Relaxed structures from a DFT study of the reaction Rh(hfac)(CO)2* + O* → Rh(hfac)(CO)* + CO2* on Rh(111) precovered with 7.6 O per nm²

They can include metastable forms and reference structures, such as a clean host or a free molecule. Learned potentials proposed many of the starting structures, and made any amorphous part.

A slab (O12Rh100), relaxed in rev-vdW-DF2 with the first 50 atoms held:
112
Lattice="13.4753 0 0 -6.7377 11.67 0 0 0 25" pbc="T T F"
Rh 0 1.556 6
Rh 2.695 1.556 6
Rh 5.39 1.556 6
Rh 8.085 1.556 6
Rh 10.78 1.556 6
Rh -1.347 3.89 6
Rh 1.348 3.89 6
Rh 4.043 3.89 6
Rh 6.738 3.89 6
Rh 9.433 3.89 6
Rh -2.695 6.224 6
Rh 0 6.224 6
Rh 2.695 6.224 6
Rh 5.39 6.224 6
Rh 8.085 6.224 6
Rh -4.043 8.558 6
Rh -1.347 8.558 6
Rh 1.348 8.558 6
Rh 4.043 8.558 6
Rh 6.738 8.558 6
Rh -5.39 10.892 6
Rh -2.695 10.892 6
Rh 0 10.892 6
Rh 2.695 10.892 6
Rh 5.39 10.892 6
Rh 1.348 0.778 8.2
Rh 4.043 0.778 8.2
Rh 6.738 0.778 8.2
Rh 9.433 0.778 8.2
Rh 12.128 0.778 8.2
Rh 0 3.112 8.2
Rh 2.695 3.112 8.2
Rh 5.39 3.112 8.2
Rh 8.085 3.112 8.2
Rh 10.78 3.112 8.2
Rh -1.347 5.446 8.2
Rh 1.348 5.446 8.2
Rh 4.043 5.446 8.2
Rh 6.738 5.446 8.2
Rh 9.433 5.446 8.2
Rh -2.695 7.78 8.2
Rh 0 7.78 8.2
Rh 2.695 7.78 8.2
Rh 5.39 7.78 8.2
Rh 8.085 7.78 8.2
Rh -4.043 10.114 8.2
Rh -1.347 10.114 8.2
Rh 1.348 10.114 8.2
Rh 4.043 10.114 8.2
Rh 6.738 10.114 8.2
Rh 1.336 2.329 10.347
Rh -1.338 7.002 10.344
Rh -4.045 11.668 10.34
Rh 5.4 0.005 10.384
Rh 4.052 2.341 10.382
Rh 6.746 2.341 10.352
Rh 9.426 2.335 10.39
Rh 12.112 2.35 10.358
Rh 0.003 4.674 10.352
Rh 2.703 4.667 10.375
Rh 5.398 4.677 10.378
Rh 8.073 4.674 10.366
Rh 10.762 4.673 10.379
Rh 1.348 7 10.364
Rh 4.036 7.011 10.371
Rh 6.736 6.992 10.386
Rh 9.433 6.989 10.384
Rh -2.703 9.334 10.353
Rh 0.001 9.338 10.387
Rh 2.693 9.322 10.378
Rh 5.402 9.342 10.378
Rh 8.081 9.319 10.389
Rh 1.361 11.667 10.355
Rh 4.032 11.667 10.369
Rh 6.722 11.662 10.362
Rh 2.642 1.526 12.513
Rh 1.34 3.798 12.503
Rh -1.382 8.61 12.543
Rh -5.357 10.914 12.525
Rh -2.742 10.941 12.514
Rh 8.143 1.526 12.59
Rh 0.02 1.592 12.571
Rh 10.759 1.614 12.608
Rh 3.995 3.846 12.642
Rh -1.341 3.899 12.561
Rh 9.426 3.851 12.576
Rh 2.627 6.214 12.645
Rh 1.297 8.484 12.638
Rh 4.053 8.58 12.624
Rh -0.062 10.871 12.638
Rh 5.371 1.548 12.656
Rh 6.749 3.913 12.696
Rh -2.642 6.218 12.681
Rh 0.027 6.173 12.696
Rh 5.361 6.21 12.655
Rh 8.101 6.174 12.69
Rh -4.023 8.607 12.664
Rh 6.783 8.591 12.661
Rh 2.681 10.896 12.668
Rh 5.45 10.942 12.665
O 6.795 0.797 13.834
O 12.155 0.93 13.845
O 5.401 7.787 13.84
O 1.28 10.054 13.843
O 4.061 10.155 13.848
O 5.35 3.095 13.875
O 8.205 4.581 13.919
O -1.324 5.318 13.904
O 3.955 5.415 13.856
O 8.119 7.792 13.874
O -2.611 7.874 13.863
O 1.337 6.991 13.954
